Simulation summary

formula & space group & case & functional & remark & result & measured \\
\hline
Ta2NbGa2 & P4/mbm & (100) surface, 3.4 Å film & GGA-PBEsol & - & work function 4.47 eV & - \\
ThRh$_{2}$B$_{2}$C & I4/mmm & - & MACE-MPA-0 (machine-learned potential) & - & volume 12.9 Å³/atom & - \\
Pd$_{4}$Si (palladium silicide) & P4/nbm & - & r²SCAN & - & lattice constant a 5.543 Å; lattice constant c 4.890 Å; density 10.03 g/cm³; mean distance to the nearest neighbour 2.412 Å; shortest distance between two atoms 2.412 Å & Pd4Si (amorphous): density = 10.3 g/cm³ (298 K) \\
MgPtAs (magnesium platinum arsenide) & F$\bar{4}$3m & neutral antisite As on the Pt sublattice, supercell size: 48 atoms & GGA-PBEsol & doubtful & density of states within about 0.4 eV of the Fermi level 0.361 states/eV per atom & - \\